Calculated properties

Formula  Symmetry  experiment  Functional  Remark  Result
full-Heusler Co2MnGa  -  ordered moment 3 μB (L21, for Mn)  r²SCAN+SOC  -  density of states N(E) averaged over approximately E_F ± 0.2 eV 0.698 states/eV per atom; max. atomic spin moment m_s 3.041 Bohr magnetons; maximum magnitude of the site-projected orbital moment 0.013 Bohr magnetons; total energy with respect to the P4/mmm structure (form 1) -53.85 meV per atom
ordered Zr2In0.5Ga0.5  #12  -  PBEsol  doubtful: the average over energy may be far from the value at the Fermi level itself, and can even change the other way  density of states N(E) averaged over approximately E_F ± 0.2 eV 0.763 states/eV per atom